## Rb2SF4Cl2 [I4/m]
DFT (PBEsol) results
average electronic part of the relative permittivity: 2.554
zero-frequency electronic refractive index (directional average): 1.598
birefringence (ne − no): 0.258
lowest optical phonon frequency at Γ (imaginary shown as negative): -27.85 1/cm

## Al4PAsSb2 [I-4]
DFT (PBEsol) results
mean atomic volume: 25 Å³/atom

## LiAgZnSiSe3Te [P1]
HSE06 hybrid DFT results
mean atomic volume: 25 Å³/atom

## H2HgF4 [C2/m], pressurized to 3 GPa
HSE06+D3 results
remark: doubtful: two programs disagree under rVV10
lattice constant b: 4.217 Å
lattice parameter c: 3.724 Å
average nearest-neighbour interatomic distance: 1.266 Å
shortest Hg–neighbor distance in the first coordination shell: 2.213 Å
d_max from Hg to its first coordination shell: 2.213 Å
(V − V0)/V0: -10.50 %

## PdAl [P213], +2% biaxial strain in the (001) plane
HSE06 hybrid DFT results
mean atomic volume: 15 Å³/atom

## TiAg [Pmma], +2.4% isotropic strain within the (010) plane
r2SCAN meta-GGA results
d_max from Ag to its first coordination shell: 2.961 Å
strain component in the direction normal to (010): -2.115 %

## YAu2Si2 [I4/mmm], on the lattice of YCu2Si2
DFT (PBEsol) results
lowest optical phonon frequency at Γ (imaginary shown as negative): 82.41 1/cm

## ordered InP0.125As0.875 [R3m]
r2SCAN meta-GGA results
ΔHf: -0.4 eV/atom

## Pb2AlTaO6 [Pmm2]
DFT-LDA results
remark: doubtful: it includes the strain energy of another functional's geometry
ΔHf: -2.5 eV/atom

## Cu3AgBr4Cl4 [C2/m]
DFT-LDA results
remark: doubtful
mean atomic volume: 21 Å³/atom

## wurtzite Si0.5Ge0.5, shear strain of +1.2% between the [11-20] and [0001] directions
DFT (PBEsol) results
lowest optical phonon frequency at Γ (imaginary shown as negative): 66.09 1/cm

## ordered Mg0.5Cd0.5Se0.5Te0.5 [R3m]
DFT (PBEsol) results
computed lowest direct bandgap: 0.956 eV